DFT results

[PBEsol+DMFT] Mn2CoSn (space group F-43m), at 15 GPa: largest lasting moment of a d shell in the paramagnet = 3.271 μB, largest instantaneous moment of a d shell = 3.482 μB
[PBEsol+DMFT] NbSe2Cl2, sheet, -1% uniaxial strain in its plane, at right angles to a shortest lattice vector: largest lasting moment of a d shell in the paramagnet = 0.000 μB, largest instantaneous moment of a d shell = 1.578 μB
[PBEsol+DMFT] MnCr2GeS6 (space group R3), R3 order with 38% unlike pairs: largest lasting moment of a d shell in the paramagnet = 4.336 μB, largest instantaneous moment of a d shell = 4.399 μB
[PBEsol+DMFT] Mn4Ni5 (space group I4/mmm), +1.5% biaxial strain in the (001) plane (remark: not the ground state): largest lasting moment of a d shell in the paramagnet = 3.268 μB, largest instantaneous moment of a d shell = 3.493 μB
[PBEsol+DMFT] FeSi (space group P21/c), +0.8% uniaxial strain along [100]: largest lasting moment of a d shell in the paramagnet = 0.440 μB, largest instantaneous moment of a d shell = 1.683 μB, mass enhancement of the quasiparticles = 1.559
[PBEsol+DMFT] Y5Ti3N8 (space group R-3m): largest lasting moment of a d shell in the paramagnet = 0.073 μB, largest instantaneous moment of a d shell = 1.360 μB, mass enhancement of the quasiparticles = 1.121
[PBEsol+DMFT] AgNi2AlTe4 (space group I-42m): largest lasting moment of a d shell in the paramagnet = 0.245 μB, largest instantaneous moment of a d shell = 1.032 μB, mass enhancement of the quasiparticles = 1.551
[PBEsol+DMFT] WCo3 (space group R-3m): largest lasting moment of a d shell in the paramagnet = 0.243 μB, largest instantaneous moment of a d shell = 1.464 μB, mass enhancement of the quasiparticles = 1.500
[PBEsol+DMFT] FeCoSn4 (space group I422): largest lasting moment of a d shell in the paramagnet = 0.818 μB, largest instantaneous moment of a d shell = 1.882 μB, mass enhancement of the quasiparticles = 1.728
[PBEsol+DMFT] HfRhNiZn (space group I-4m2): largest lasting moment of a d shell in the paramagnet = 0.037 μB, largest instantaneous moment of a d shell = 1.158 μB, mass enhancement of the quasiparticles = 1.086
[PBEsol+DMFT] RuIr7 (space group Fm-3m): largest lasting moment of a d shell in the paramagnet = 0.133 μB, largest instantaneous moment of a d shell = 1.574 μB, mass enhancement of the quasiparticles = 1.036
[PBEsol+DMFT] HfCo4Ga3 (space group I4/mmm): largest lasting moment of a d shell in the paramagnet = 0.223 μB, largest instantaneous moment of a d shell = 1.392 μB, mass enhancement of the quasiparticles = 1.460
[PBEsol+DMFT] AgTlRuF6 (space group F-43m): largest lasting moment of a d shell in the paramagnet = 1.847 μB, largest instantaneous moment of a d shell = 2.073 μB
[PBEsol+DMFT] CuFeBi (space group P4/nmm): largest lasting moment of a d shell in the paramagnet = 2.001 μB, largest instantaneous moment of a d shell = 2.415 μB
[PBEsol+DMFT] Ba3Ta2CrO9 (space group P-3m1), +1% uniaxial strain along [0001]: largest lasting moment of a d shell in the paramagnet = 2.791 μB, largest instantaneous moment of a d shell = 2.945 μB
[PBEsol+DMFT] La2Cu2O5 (space group Pbam), -1.6% biaxial strain in the (100) plane: largest lasting moment of a d shell in the paramagnet = 0.773 μB, largest instantaneous moment of a d shell = 0.918 μB
[PBEsol+DMFT] Co4CuAg (space group P4/mmm): largest lasting moment of a d shell in the paramagnet = 1.153 μB, largest instantaneous moment of a d shell = 1.720 μB, mass enhancement of the quasiparticles = 3.242
[PBEsol+DMFT] NiTiSb2O8 (space group Cmmm): largest lasting moment of a d shell in the paramagnet = 1.857 μB, largest instantaneous moment of a d shell = 1.899 μB
[PBEsol+DMFT] Ta4TiPt3 (space group Cmmm): largest lasting moment of a d shell in the paramagnet = 0.149 μB, largest instantaneous moment of a d shell = 1.580 μB, mass enhancement of the quasiparticles = 1.042
[PBEsol+DMFT] RuI3 (space group P63/mcm), +1.5% shear strain between [0001] and [1-100]: largest lasting moment of a d shell in the paramagnet = 0.372 μB, largest instantaneous moment of a d shell = 1.460 μB, mass enhancement of the quasiparticles = 1.298
[PBEsol+DMFT] Ru2ZnGa (space group I4/mmm), on the lattice of Fe2ZnGa: largest lasting moment of a d shell in the paramagnet = 0.281 μB, largest instantaneous moment of a d shell = 1.569 μB, mass enhancement of the quasiparticles = 1.246
[PBEsol+DMFT] CrMoB2 (space group Amm2): largest lasting moment of a d shell in the paramagnet = 0.298 μB, largest instantaneous moment of a d shell = 1.912 μB, mass enhancement of the quasiparticles = 1.236
[PBEsol+DMFT] ZrMoWN3 (space group Imm2): largest lasting moment of a d shell in the paramagnet = 0.157 μB, largest instantaneous moment of a d shell = 1.687 μB, mass enhancement of the quasiparticles = 1.086
[PBEsol+DMFT] PdRu5Ge3 (space group Amm2): largest lasting moment of a d shell in the paramagnet = 0.205 μB, largest instantaneous moment of a d shell = 1.550 μB, mass enhancement of the quasiparticles = 1.252